Simulation summary

At the DFT-r2SCAN level, F_N at a c-type screw threading dislocation in GaN (P6_3mc) (Burgers vector b = [0001], ξ ∥ [0001], most stable core structure found, defect spacing of 10.4 Å along the dislocation line) shows a d_min(F–X) in bulk, X = any neighboring atom, charge state +2 of 2.21 angstrom and a net charge on the fluorine atom from Löwdin population analysis, for the bulk defect with total charge +2 of -0.41 e.